First-principles data

[binary-encounter-Bethe (BEB) theory on Hartree-Fock orbitals with an ωB97M-V threshold] gaseous SiH3(SMe), name: (methanethiolato)silane (remark: this method missed its lab check): maximum total electron ionization cross section σ_max = 10.9 Å²
[HSE06] monoclinic HfO2 (space group P21/c), In on Hf's site next to Sc on Hf's site, charge -1, spin 1/2, about C1 symmetry, nucleus: O with 2 Hf at 2.01 to 2.12 Å and 1 In at 2.11 Å, 2.93 Å from the atom with the most spin (remark: a lower, rearranged state exists): local p-channel spin population (PAW-sphere projection) = 0.025 electrons